HCOO adsorbed on Ru(10-15) precovered with 0.6 cymene per nm², 1.69 nm² cell, cymene: p-cymene
functional: rev-vdW-DF2
remark: the search may have missed a lower arrangement of the layer
shortest bond from adsorbate O to surface Ru: 2.08 Å
longest O-C bond length within the adsorbate: 1.27 Å
C-H bond length within the adsorbate: 1.11 Å